Compound & System & Functional & Remark & Result \\
\hline
c-ZrO2 (111) slab in vacuum (Fm-3m, 5 cation layers) & double-sided H2O adsorption, 4 per side per 45 Å² cell & r2SCAN+rVV10 & not checked against measurements; the film left that phase as it relaxed, and what it became depends on the search; sensitive to the arrangement of H; the k-mesh can miss a band edge & ionization energy averaged over both surfaces 6.01 eV; E_vac − E_CBM averaged over both faces 1.25 eV; theoretical VBM–CBM gap (counting any surface states) 4.8 eV \\
SiH3OC(CH3)(CHC(CH3)(O)) on Rh(211) & - & RPBE//rev-vdW-DF2 & the same calculation in rev-vdW-DF2 missed its lab check on binding energies; a lower, chelated state may have been missed & free energy of adsorption with harmonic vibrational contributions at 200 °C and 10 Pa 0.76 eV; free energy of adsorption with harmonic vibrational contributions at 300 °C and 10 Pa 1.06 eV; free energy of adsorption with harmonic vibrational contributions at 400 °C and 10 Pa 1.35 eV \\